{"formula": "Ga₂AlP₂Bi", "sg": "I4̄m2", "case": "cell parameters taken from Ga₂AlP₂Sb", "xc": "HSE06", "calculated E_g [eV]": 0.7}
{"formula": "ZnMgTe₂", "sg": "I4̄2d", "case": "under biaxial strain of -1% in the (110) plane", "xc": "HSEsol+SOC", "calculated E_g [eV]": 2.4}
{"formula": "NiPt₂Ta", "sg": "I4/mmm", "xc": "r2SCAN", "calculated E_g [eV]": 0.0}
{"formula": "KRb3Sr4Bi4", "sg": "I4mm", "xc": "HSE06", "calculated E_g [eV]": 1.2}
{"formula": "CuAsS", "sg": "P3̄m1", "case": "cell parameters taken from CuAsSe", "xc": "PBEsol", "calculated E_g [eV]": 0.0}
{"formula": "SnCuMgLi", "sg": "F4̄3m", "case": "cell parameters taken from LiMgPtSn", "xc": "HSE06", "calculated E_g [eV]": 0.0}
{"formula": "tetrataenite (FeNi)", "case": "+3.6% [001]/[100] shear strain", "xc": "HISS", "calculated E_g [eV]": 0.0}
{"formula": "Mg2GeO4", "sg": "Imma", "case": "on the lattice of Mg2ZrO4", "xc": "PBEsol", "calculated E_g [eV]": 2.2, "lab value": "Mg2GeO4 (spinel, Fd-3m): optical gap = 5.1 eV (film, spectroscopic ellipsometry)"}
{"formula": "Ti6Ga2BC", "sg": "Fm-3m", "xc": "HSE06", "calculated E_g [eV]": 0.0}
{"formula": "TaNb₇", "sg": "I4/mmm", "xc": "HSEsol", "calculated E_g [eV]": 0.0}
{"formula": "CsCl-type CsI", "sg": "Pm-3m", "xc": "HSE06", "calculated E_g [eV]": 4.8, "lab value": "band gap = 6.4 eV (B2 (CsCl type), at zero pressure)"}
{"formula": "In₃CuSb₂Te₂", "sg": "P4̄m2", "case": "uniaxial strain ε = -3% along [100]", "xc": "HISS", "calculated E_g [eV]": 0.8}